[PBEsol] 5-atom Cu cluster on the TiN(111) surface terminated with a monolayer of F substituting for the next N layer, most stable configuration found, no reaction with the surface (remark: the same calculation in r2SCAN+rVV10 missed its lab check; a cluster changed between flat and heaped in this method; an idealized termination; the flat form isn't level): energy released per atom when isolated adatoms aggregate into the cluster (positive if exothermic) = 1.94 eV, energy to remove one atom from the cluster as an isolated adatom = 2.52 eV, E_f/atom, referenced to the bulk metal = 2.07 eV, per-atom atomisation energy of the adsorbed cluster into gas-phase atoms, leaving the clean slab = 2.01 eV, fragmentation energy, N → 3 + 2 atoms, both fragments adsorbed = 2.44 eV